Formula, Symmetry, Case, Method, Remark, Result
normal Si-O bond in the near-interface region of the Al2O3/Si(001) stack, -, "0.0 Å into the Si from interface 1, the upper (001) face of Si against Al2O3, total charge 0, reaction: Si-O + HF → Si-F + H-O", r2SCAN+rVV10, one path at one site in one model; not checked against measurements, forward barrier 2.32 eV; reverse barrier 0.97 eV; reaction energy (final less initial state) 1.35 eV
Zn migration along the Σ5 (210)[001] symmetric tilt grain boundary in fcc Rh, -, -, PBEsol, the same calculation in r2SCAN missed its lab check, "activation energy including any defect formation (along [001]) 1.89 eV; activation energy including any defect formation (along [1-20]) 2.40 eV; activation energy in the easiest direction minus the bulk's -1.93 eV; activation energy in the easiest direction minus the bulk's, plus the segregation energy -2.25 eV"
amorphous HfO2 on an amorphous In3GaZn2O8 substrate, -, In atom (bonded to 3 O at 2.15 to 2.45 Å; 1.6 Å from the defect's centre; 0.5 Å into the amorphous In3GaZn2O8 from the interface) at an O vacancy (charge 0; 0.7 Å into the amorphous In3GaZn2O8 from the interface) in a stack, r2SCAN ΔSCF on HSE06 geometries, atoms' shifts narrowly missed their lab check; one small model of the interface, core-level In 3d binding-energy shift (relative to the mean line inside the amorphous In3GaZn2O8 without the defect) -0.14 eV
atom of molybdenum in place of silicon at the coherent boundary between the (001) face of C54 TiSi2 and the O-terminated (0001) face of α-quartz SiO2, -, "one solute per 0.59 nm² of interface, 1:1 surface-cell match, rotation angle 0.1°, SiO2 under -2.9% and -3.4% in-plane strain, a shortest, c longest", r²SCAN, "not checked against measurements; an idealized interface, with no sites tried inside the SiO2; may not be fully relaxed; the host has moments that may be an artifact; the conductor would break within itself first; the fracture surfaces are metastable; the bare oxygen-rich face may have a lower form", free-surface segregation energy from a substitutional site in bulk TiSi2 (negative if bound) (solute on the TiSi2 fracture surface) -1.50 eV
β-gallium oxide, -, "(Ca(Ga) + Li(Ga)) complex, charge 0, spin 1/2, on the Ga site with 4 O at a mean 1.84 Å and the Ga site with 6 O at a mean 2.00 Å, about C1 symmetry, nucleus: O with 1 O at 1.31 Å, 1 Ga at 2.18 Å and 1 Ca at 2.43 Å, with the most spin", PBEsol on HSE06 geometries, -, isotropic ¹⁷O hyperfine coupling a -22.6 MHz; axial ¹⁷O hyperfine coupling b (A∥ = a + 2b) -80.9 MHz; quadrupole coupling eQVzz/h of ¹⁷O 14.0 MHz; net spin on the atom (in its Voronoi cell) 0.477 electrons
antipolar orthorhombic (Pbca) HfO2 with Gd on 6.25% of the cation sites and compensating vacancies on 1.56% of the O sites, -, "clamped to the polar phase's (111) plane at -3% biaxial strain, in its own lowest orientation, one quasi-random Hf30Gd2O63 cell", HSE06 on r2SCAN+rVV10 geometries, not checked against measurements, energy relative to the polar Pca21 film -9.9 meV per formula unit
Ir(C2H4)2Cp adsorbed on Si-terminated IrSi(011) (axes b < a < c), -, -, rev-vdW-DF2, this method missed its lab check, formation energy (against Ir(C2H4)2Cp(g)) -1.80 eV
θ-alumina, -, "(Hf(Al) + V(Al)) complex, charge -1, spin 1/2, on the Al site with 4 O at a mean 1.77 Å and the Al site with 6 O at a mean 1.93 Å, about Cs symmetry, nucleus: O with 2 Al at 1.89 to 1.90 Å, with the most spin", DD-PBE0 on HSE06 geometries, -, isotropic ¹⁷O hyperfine coupling a -53.6 MHz; axial ¹⁷O hyperfine coupling b (A∥ = a + 2b) -135 MHz; quadrupole coupling eQVzz/h of ¹⁷O -15.8 MHz; net spin on the atom (in its Voronoi cell) 0.920 electrons
gas-phase ion-pair formation e⁻ + CoCp(CO)(thf) → Co(CO)(thf)⁺ + Cp⁻ + e⁻, -, thf: tetrahydrofuran, r2SCAN-D4//ωB97X-D3(BJ), not checked against measurements; the double hybrid and the other functionals disagree; a ground state's spin is unsure, thermochemical threshold energy at 0 K 7.18 eV
diamond cubic Si, Fd-3m, "C on Si's site next to Te on Si's site, charge +1, spin 1/2, about C3v symmetry, nucleus: Si with 4 Si at 2.35 to 2.36 Å, 3.35 Å from the atom with the most spin, mean of 3 alike", HSE06, sensitive to the k-mesh; the isotropic part lacks core polarization, isotropic ²⁹Si hyperfine coupling a -28.3 MHz; axial ²⁹Si hyperfine coupling b (A∥ = a + 2b) -3.99 MHz
a free-standing (-111) film of 6 cation layers cut from monoclinic (P21/c) Hf0.5Zr0.5O2, -, "Hf and Zr in alternate planes, bare, doped with 1 Ce for Hf per 44 Å² cell, dopants in the second cation layer", LDA on r2SCAN+rVV10 geometries, not checked against measurements, solution energy (taking up fluorite CeO2 and giving off monoclinic HfO2) 0.762 eV per Ce; change on doping in the vacuum-level step (face near the dopants minus far face) -0.04 eV
C2H5 adlayer on the Al-terminated Ni2Al3(10-11) surface, -, 1.21 nm² surface supercell, r2SCAN+rVV10//rev-vdW-DF2, not checked against measurements, "mean formation energy per adsorbate (6.6 per nm², against CH4(g) and H2(g)) 1.02 eV; mean formation energy per adsorbate (8.3 per nm², against CH4(g) and H2(g)) 1.24 eV"
MoO(acac)2(OH) adsorbed on Mo(111), -, acac: acetylacetonate, rev-vdW-DF2, "this method missed its lab check; close to its periodic image, so may depend on the cell's size", "formation energy (against Mo(s), CH4(g), H2O(g) and H2(g)) 2.36 eV"
BH2OC(CF3)(CHC(CF3)(O))(ads) → BHOC(CF3)(CHC(CF3)(O))(ads) + H(ads) on Ir(100), -, -, rev-vdW-DF2, "this method missed its lab check; a lower, chelated state may have been missed", activation barrier from the adsorbed reactant 0.01 eV
an extra Zn atom in amorphous Ti47N33O20, -, "relaxed from the largest voids, mean over sites", r²SCAN, not checked against measurements; a learned potential made the glass; the glass settled further at some sites, solution energy (against bulk Zn) 1.36 eV
the reaction Si(CH3)3* → Si(CH3)2* + CH3* on Co(0001), -, -, rev-vdW-DF2, -, Si-C distance in the transition state (breaking bond) 2.22 Å; magnitude of the transition state's imaginary frequency (rigid slab) 162 cm-1; net Bader charge on the adsorbate in the transition state 0.07 e; zero-point correction to the forward barrier -0.04 eV
layered hexagonal (held flat) GaN with In on 8.33% of the cation sites, -, "clamped to the wurtzite phase's (0001) plane at +3% biaxial strain, one quasi-random Ga44In4N48 cell", r2SCAN+rVV10, not checked against measurements, energy relative to the wurtzite film 425.3 meV per formula unit
layered hexagonal (held flat) AlN with Zn on 8.33% of the cation sites and Hf on 8.33% of the cation sites, -, "clamped to the wurtzite phase's (0001) plane at 0% biaxial strain, one quasi-random Al40Zn4Hf4N48 cell", PBEsol, not checked against measurements, energy relative to the wurtzite film 322.6 meV per formula unit
"rearranged form of bare monoclinic ZrO2(001), after adsorbing 8.4 HF per nm²", -, "reaction HF(g) → HF(surface, split or whole), 1.07 nm² cell", RPA@PBEsol//r2SCAN+rVV10, "not checked against measurements; a rebuilt layer, which a real surface needn't reach", mean reaction energy (from zero up to this coverage) -1.68 eV
gas-phase dissociative electron attachment e⁻ + Ti(NMe2)3(SMe) → Ti(NMe2)2(SMe)⁻ + NMe2, -, -, r2SCAN-D4//ωB97X-D3(BJ), not checked against measurements, thermochemical threshold energy at 0 K 2.89 eV
A-type lanthanum oxide, -, "(Y(La) + O(i)) complex, charge -1, spin 1/2, about Cs symmetry, nucleus: La with 7 O at 2.28 to 2.77 Å, 4.65 Å from the atom with the most spin", HSE06, this charge is never the stable one; the isotropic part lacks core polarization, isotropic ¹³⁹La hyperfine coupling a 11.7 MHz; axial ¹³⁹La hyperfine coupling b (A∥ = a + 2b) 1.39 MHz
niobium interstitial in amorphous Cu50Zr50, -, "inserted into the largest voids, then relaxed, average over sites", RPBE on r2SCAN geometries, not checked against measurements; a learned potential made the glass, solution energy (against bulk Nb) 0.98 eV
reaction Ti(CH3)2Cp2* → Ti(cyclo[CCHCHCHCH])(CH3)2(Cp)* + H* on Si-terminated C54-TiSi2(111) precovered with 13.2 H per nm², -, 1.82 nm² surface supercell, harmonic transition-state theory on rev-vdW-DF2, "this method missed its lab check on clean surfaces' barriers; the layer has a lower arrangement that the search missed; the surface itself rearranges; counts from the reactant's rearranged layer; the top may be too high, as its layer is in a higher form than the reactant's; the search may have missed a lower arrangement of the layer; may include a further rebuilding of the surface; may be too fast, as any rise to the separated fragments isn't counted", "log10 of the reaction probability per collision from the gas (300 °C, if the layer doesn't block it) -12.9"
γ-indium monoselenide, -, "Mn(i) center, each chemical potential set to the energy per atom of the pure element", HSE06, a lower state may be missing; a hybrid suits this metal reservoir poorly; not checked against measurements, formation energy with Fermi level in mid gap -0.30 eV; most stable charge with Fermi level in mid gap 2 e; formation energy with Fermi level at valence band top (charge +2) -1.45 eV; formation energy with Fermi level at valence band top (charge 0) 0.73 eV
V_O + H near the interface of o-Hf0.5Zr0.5O2(100) on amorphous SiO2, -, 5.7 Å into the a-SiO2 from interface 1, HSE06, one site in one model; the passivant doesn't stay bonded at the defect; its depth differs with its charge; this method missed its lab check, isotropic Si-29 hyperfine coupling of the atom with the most spin (charge state +2) -1105.2 MHz
4H-silicon carbide, -, "(Ti(Si) + V(Si)) complex, on a hexagonal Si lattice site and a quasi-cubic Si lattice site, respectively, total spin moment 2 μB in the -2 charge state and 1 μB in the -3 charge state", HISS, such values missed their lab check, "relaxation energy (charge -2, from the geometry of charge -3) 0.47 eV; Huang Rhys factor (charge -2, from the geometry of charge -3) 7.2; effective phonon energy (charge -2, along the -2/-3 configuration coordinate) 59 meV; relaxation energy (charge -3, from the geometry of charge -2) 0.47 eV; Huang Rhys factor (charge -3, from the geometry of charge -2) 7.1; effective phonon energy (charge -3, along the -2/-3 configuration coordinate) 60 meV"
substitutional Ga at the Si site 5.1 Å below the Si/Ti-terminated Ti5Si3(0001) surface, -, -, rev-vdW-DF2, -, height of Ga above the clean surface's top atoms -5.11 Å; displacement of Ga from the lattice site 0.02 Å; distance from Ga to the nearest Ti 2.59 Å; distance from Ga to the nearest Si 2.97 Å; Bader charge of Ga -1.36 e; largest displacement of a host atom 0.07 Å
fluorinated bixbyite Y2O3(111) with 3.1 F/nm², -, "reaction YH2* + F* + H2(g) → YH3* + HF(g) at a top Y atom (originally bonded to 3 O and 3 F), surface unit cell of 1.94 nm²", rev-vdW-DF2//r2SCAN+rVV10, not checked against measurements, reaction energy of the ligand's uptake 2.37 eV
hydroxylated monoclinic HfO2(-111) slab carrying 2.3 bridging and 2.3 terminal OH groups per square nanometer, -, "band of the bend of OH bonded to two Hf (mixed with the antisymmetric Hf-O stretch of O bonded to three Hf; the 3rd highest in wavenumber of 4 such; one mode per cell) at the reacting site after the step O-HfCl3* + H2O → O-HfCl2(OH)* + HCl (earlier: HfCl4 binds at O-H and loses Cl as HCl), 1.3 nm² supercell", rev-vdW-DF2, not checked against measurements; the product may have lower forms, "infrared intensity (per cell, field normal to the surface) 0.8 km/mol"
niobium disilicide (NbSi2), P6222, "manganese diffusion by exchange with a vacancy, occupying the Nb lattice site, associated with a missing Nb atom", RPBE on r2SCAN geometries, -, magnetic moment of Mn (at the transition state) 1.78 μB
initially clean W(110) carrying 14.2 F per square nanometre, -, "one impact of a neutral 15 eV Ar atom, normal incidence, trajectory passing 1.68 Å from a F atom 1.6 Å above the top and 1.37 Å from a F atom 1.3 Å above the top, slab at 0 K, depth measured down from the host's highest atom, negative above it", r2SCAN molecular dynamics, "one trajectory, not a mean", distance from the projectile to its nearest atom (at 1.3 fs) 3.26 Å; distance from the projectile to its nearest atom (at 8.9 fs) 2.72 Å; distance from the projectile to its nearest atom (at 16.6 fs) 2.27 Å; distance from the projectile to its nearest atom (at 26.2 fs) 1.90 Å; distance from the projectile to its nearest atom (at 40.2 fs) 2.26 Å; distance from the projectile to its nearest atom (at 57.2 fs) 1.97 Å
O-vacancy defect close to the Al2O3 (amorphous)/SnO(001) heterointerface, -, "at a depth of 6.1 Å in amorphous Al2O3 from interface 2, 3-fold coordinated by Al", r2SCAN+rVV10, one site in one model; shallow levels aren't counted; a lower structure may be missing, stable charge across the gap of SnO 2 e